Simulation summary

We ran r2SCAN on AgSbSe₃(100) in C2/m, #12 (slab thickness = 6.8 Å) and found that its density of electronic states g(E) within roughly 0.2 eV on either side of the Fermi level is 0.379 states/eV per atom.
When RuNb₈(101) in I4/mmm, #139 (slab thickness = 9.2 Å) is calculated with WC, the density of electronic states g(E) within roughly 0.2 eV on either side of the Fermi level is 1.031 states/eV per atom.
When Ti2Ni3 in Cmcm is calculated with r2SCAN, the density of electronic states g(E) within roughly 0.2 eV on either side of the Fermi level is 0.660 states/eV per atom.
When a (110)-oriented slab of AgAuMg₂ (thickness ~9 Å, Cd replacing the outermost Ag atoms) is calculated with TM (remark: doubtful), the density of electronic states g(E) within roughly 0.2 eV on either side of the Fermi level is 0.316 states/eV per atom.
When the (100) surface of BaNi2Ga2 in I4/mmm (10.4 Å film) is calculated with r2SCAN, the density of electronic states g(E) within roughly 0.2 eV on either side of the Fermi level is 0.653 states/eV per atom.
We ran rev-vdW-DF2 on InAgBa₄(101) in P4/mmm, #123 (slab thickness = 7.9 Å) and found that its density of electronic states g(E) within roughly 0.2 eV on either side of the Fermi level is 0.963 states/eV per atom.
When Pt₂ScSi₂ in P4/nmm, #129 is calculated with MS0, the density of electronic states g(E) within roughly 0.2 eV on either side of the Fermi level is 0.459 states/eV per atom.
When the (110) surface of Sc2CuSe in Cmcm (10.8 Å film) is calculated with HSE06, the density of electronic states g(E) within roughly 0.2 eV on either side of the Fermi level is 0.464 states/eV per atom.
When the (110) surface of Hf2Au3 in I4/mmm (4.9 Å film) is calculated with r2SCAN, the density of electronic states g(E) within roughly 0.2 eV on either side of the Fermi level is 0.800 states/eV per atom.
When γ-FeSi₂(110) (slab thickness = 5.7 Å) is calculated with TM, the density of electronic states g(E) within roughly 0.2 eV on either side of the Fermi level is 0.703 states/eV per atom.
We ran vdW-DF on the (100) surface of LaVNiP2 in I-4m2 (7.6 Å film) and found that its density of electronic states g(E) within roughly 0.2 eV on either side of the Fermi level is 0.557 states/eV per atom, its spin polarisation near the Fermi level is 41.63 % and its largest atomic spin magnetic moment is 2.153 μB.
We ran MGGAC on Cu₂CaSi in P6₃/mmc, #194 and found that its density of electronic states g(E) within roughly 0.2 eV on either side of the Fermi level is 0.320 states/eV per atom.
We ran r2SCAN on Al₂VTi(100) in I4/mmm, #139 (slab thickness = 9.6 Å) and found that its density of electronic states g(E) within roughly 0.2 eV on either side of the Fermi level is 0.734 states/eV per atom.
When YMg₅ in P4/mmm, #123 is calculated with r2SCAN+D3(BJ) (remark: doubtful), the density of electronic states g(E) within roughly 0.2 eV on either side of the Fermi level is 0.480 states/eV per atom.
When NbTaGe(001) in Pnma, #62 (slab thickness = 12.7 Å) is calculated with r2SCAN, the density of electronic states g(E) within roughly 0.2 eV on either side of the Fermi level is 0.544 states/eV per atom.
We ran TM on RhIr₂(0001) in P3̄m1, #164 (slab thickness = 19.8 Å) and found that its density of electronic states g(E) within roughly 0.2 eV on either side of the Fermi level is 1.184 states/eV per atom.